{"compound": "AgZn2", "space_group": "P-3m1", "method": "r2SCAN", "density of states N(E) averaged over approximately EF ± 0.2 eV [states/eV per atom]": 0.241, "mean Fermi velocity ⟨vF⟩ [10⁵ m/s]": 12.65}
{"compound": "PdSb2", "space_group": "Pnnm", "system": "+2.4% uniaxial strain along [010]", "method": "r2SCAN", "density of states N(E) averaged over approximately EF ± 0.2 eV [states/eV per atom]": 0.380, "energy difference ΔE with respect to the unstrained lattice [meV/atom]": 5.944, "σ (uniaxial, tension positive) [GPa]": 3.252}
{"compound": "CrGa2S4", "space_group": "P-3m1", "system": "-1.5% biaxial strain in the (0001) plane", "method": "LDA", "density of states N(E) averaged over approximately EF ± 0.2 eV [states/eV per atom]": 0.618, "spin polarization near the Fermi level [%]": 42.88, "largest on-site spin moment [μB]": 2.728}
{"compound": "NbRuGe", "space_group": "P-6m2", "method": "HSE06", "density of states N(E) averaged over approximately EF ± 0.2 eV [states/eV per atom]": 0.364, "mean Fermi velocity ⟨vF⟩ [10⁵ m/s]": 7.455, "Hill-averaged shear modulus GH [GPa]": 99.44, "aggregate Young's modulus Y (VRH) [GPa]": 261.5, "second-order elastic constant C11 [GPa]": 429.4, "second-order elastic constant C12 [GPa]": 233.4}
{"compound": "Ti2As3S", "space_group": "P4mm", "method": "PBEsol", "remark": "doubtful", "density of states N(E) averaged over approximately EF ± 0.2 eV [states/eV per atom]": 0.326}
{"compound": "CoNi2Ga", "space_group": "P4/mmm", "system": "-1% uniaxial strain along [001]", "method": "r2SCAN", "density of states N(E) averaged over approximately EF ± 0.2 eV [states/eV per atom]": 0.591, "mean Fermi velocity ⟨vF⟩ [10⁵ m/s]": 2.857, "spin polarization near the Fermi level [%]": -63.36, "largest on-site spin moment [μB]": 1.792, "energy difference ΔE with respect to the unstrained lattice [meV/atom]": 0.461, "σ (uniaxial, tension positive) [GPa]": -1.310}
{"compound": "Ru7Pd", "space_group": "Im-3m", "method": "HSEsol", "density of states N(E) averaged over approximately EF ± 0.2 eV [states/eV per atom]": 1.228}
{"compound": "Zn2Y", "space_group": "Fd-3m", "method": "r2SCAN", "density of states N(E) averaged over approximately EF ± 0.2 eV [states/eV per atom]": 0.578, "direction-averaged Drude plasma frequency [eV]": 4.199, "direction-averaged ρλ [10⁻¹⁶ Ω m²]": 14.55}
{"compound": "WSeTe", "space_group": "P-3m1", "method": "rVV10", "density of states N(E) averaged over approximately EF ± 0.2 eV [states/eV per atom]": 0.432}
{"compound": "TiNbAgAl5", "space_group": "P4/mmm", "method": "LDA", "density of states N(E) averaged over approximately EF ± 0.2 eV [states/eV per atom]": 0.779}
{"compound": "Ag", "system": "uniaxially strained by +1.6% along [111]", "method": "r2SCAN", "density of states N(E) averaged over approximately EF ± 0.2 eV [states/eV per atom]": 0.258, "mean Fermi velocity ⟨vF⟩ [10⁵ m/s]": 14.69, "direction-averaged Drude plasma frequency [eV]": 9.300, "unscreened plasma energy in the basal plane [eV]": 9.327, "intraband plasma frequency ωp (E ∥ c) [eV]": 9.248, "direction-averaged ρλ [10⁻¹⁶ Ω m²]": 8.550, "observed": "unstrained Ag (Fm-3m): plasma energy = 9.2 eV (Drude fit with constant interband permittivity), plasma energy = 9.2 eV (optical constants), plasma energy = 9.2 eV (Drude plasma energy)"}
{"compound": "Zr2VC", "space_group": "P-6m2", "method": "r2SCAN", "density of states N(E) averaged over approximately EF ± 0.2 eV [states/eV per atom]": 1.002}
{"compound": "Sc2NS", "space_group": "P63/mmc", "method": "r2SCAN-L", "density of states N(E) averaged over approximately EF ± 0.2 eV [states/eV per atom]": 0.414}
{"compound": "TiRh2In", "space_group": "P4/mmm", "method": "r2SCAN", "density of states N(E) averaged over approximately EF ± 0.2 eV [states/eV per atom]": 0.635, "mean Fermi velocity ⟨vF⟩ [10⁵ m/s]": 3.302, "direction-averaged Drude plasma frequency [eV]": 3.769, "unscreened plasma energy in the basal plane [eV]": 4.378, "intraband plasma frequency ωp (E ∥ c) [eV]": 2.071, "direction-averaged ρλ [10⁻¹⁶ Ω m²]": 13.98}
{"compound": "LaZnSi", "space_group": "P63/mmc", "method": "PBEsol", "density of states N(E) averaged over approximately EF ± 0.2 eV [states/eV per atom]": 0.757, "Hill-averaged shear modulus GH [GPa]": 61.24, "aggregate Young's modulus Y (VRH) [GPa]": 147.9, "second-order elastic constant C11 [GPa]": 181.8, "second-order elastic constant C12 [GPa]": 44.85, "second-order elastic constant C13 [GPa]": 48.35}
{"compound": "PtTe2", "space_group": "Pnnm", "method": "HSE06", "density of states N(E) averaged over approximately EF ± 0.2 eV [states/eV per atom]": 0.589}